1. titanium monosilicide (Cmmm), +3% (001) biaxial strain: DFT (PBE) a-axis length 3.764 angstrom, unit cell dimension b 4.314 angstrom, lattice parameter c 3.719 angstrom, crystallographic density Dx 4.178 g/cm3, mean nearest-neighbour distance 2.645 angstrom, min. Si–1NN distance 2.645 angstrom; vs lab value: unstrained TiSi (orthorhombic, Pnma): density = 4.34 g/cm³ (printed as specific gravity)
2. Rh5B4 (P6_3/mmc), under 2 GPa pressure: DFT (PBEsol) a-axis length 3.313 angstrom, lattice parameter c 20.07 angstrom, crystallographic density Dx 9.707 g/cm3, mean nearest-neighbour distance 2.118 angstrom, min. B–1NN distance 2.066 angstrom, longest B bond length in the first coordination shell 2.276 angstrom; vs lab value: Rh5B4 (hexagonal, P63/mmc) at ambient pressure: a = 3.306, c = 20.394 Å, density = 9.6 g/cm³ (theoretical density from lattice)
3. TiVCN (P4/mmm): DFT (LDA) a-axis length 2.943 angstrom, lattice parameter c 4.105 angstrom, crystallographic density Dx 5.829 g/cm3, mean nearest-neighbour distance 2.053 angstrom, min. Ti–1NN distance 2.053 angstrom, longest Ti bond length in the first coordination shell 2.081 angstrom
4. MoHfCN (P3m1): DFT (r2SCAN) a-axis length 3.116 angstrom, lattice parameter c 5.512 angstrom, crystallographic density Dx 10.77 g/cm3, mean nearest-neighbour distance 2.194 angstrom, min. N–1NN distance 2.208 angstrom, longest N bond length in the first coordination shell 2.352 angstrom
5. Ge2Si (C2/m), under 8 GPa pressure: DFT (PBE) a-axis length 12.86 angstrom, unit cell dimension b 3.887 angstrom, lattice parameter c 5.486 angstrom, crystallographic density Dx 4.640 g/cm3, mean nearest-neighbour distance 2.341 angstrom, min. Si–1NN distance 2.300 angstrom
6. WPt6Al6 (Cm): DFT (PBEsol) a-axis length 10.38 angstrom, unit cell dimension b 7.699 angstrom, lattice parameter c 6.365 angstrom, crystallographic density Dx 12.19 g/cm3, mean nearest-neighbour distance 2.519 angstrom, interaxial angle β in the conventional cell 125.7 deg
7. AlBN2 (Amm2), under 1.5 GPa pressure: rVV10 a-axis length 6.321 angstrom, unit cell dimension b 2.783 angstrom, lattice parameter c 14.99 angstrom, crystallographic density Dx 2.485 g/cm3, mean nearest-neighbour distance 1.562 angstrom, min. N–1NN distance 1.385 angstrom
8. ZnCdO2 (P4/mmm), at 3 GPa: DFT (PBEsol) a-axis length 3.186 angstrom, lattice parameter c 4.492 angstrom, crystallographic density Dx 7.640 g/cm3, mean nearest-neighbour distance 2.246 angstrom, min. O–1NN distance 2.246 angstrom, longest O bond length in the first coordination shell 2.253 angstrom
9. Zn7HgSe4S4 (Pm), -1% (001) biaxial strain: DFT (PBE) a-axis length 6.858 angstrom, unit cell dimension b 3.952 angstrom, lattice parameter c 13.19 angstrom, crystallographic density Dx 5.120 g/cm3, mean nearest-neighbour distance 2.397 angstrom, min. Se–1NN distance 2.450 angstrom
10. Ni4MgLi3O8 (R-3m): PBE+U a-axis length 5.861 angstrom, lattice parameter c 14.39 angstrom
11. GaGd3Sb3 (Cmce): PBE+U a-axis length 19.33 angstrom, unit cell dimension b 6.491 angstrom, lattice parameter c 12.95 angstrom
12. marcasite-type cobalt diantimonide, -2% (010) biaxial strain: DFT (PBEsol) a-axis length 5.435 angstrom, unit cell dimension b 6.384 angstrom, lattice parameter c 3.279 angstrom, crystallographic density Dx 8.828 g/cm3, mean nearest-neighbour distance 2.495 angstrom, min. Co–1NN distance 2.495 angstrom; vs lab value: unstrained CoSb2 (arsenopyrite, P21/c): density = 8.37 g/cm³ (298 K)